First-principles data

Compound  Case  Method  Remark  F Bader charge (ground state) [e]  Bader charge of F with the core hole (hole charge included) [e]  Gain in QTAIM electron population of the adsorbate due to the core hole (exaggerates the charge transfer)  Range (max − min) of F 1s shifts over like atoms in the initial-state approximation [eV]
amorphous HfO2 with 6.7 OH per nm²  F atom (bonded to Ti; accepting an H bond from O; one of 3 alike) of intact adsorbed TiF4, coverage 0.84 per nm²  r²SCAN on r²SCAN+rVV10 geometries  one small patch, and a learned potential made the glass; partly dissociated, with a bond stretched by over 18%; a bond of the surface opens  -0.68  0.02  0.24  0.23